reaction H2* → 2 H* on Ru(0001) precovered with 1.3 chd per nm², 1.59 nm² cell, chd: 1,3-cyclohexadiene by rev-vdW-DF2 (remark: this method missed its lab check on clean surfaces' barriers; the search may have missed a lower arrangement of the layer; the clean surface's cell may differ in width) => transition-state energy relative to that on the clean surface, both referenced to the gas phase 0.09 eV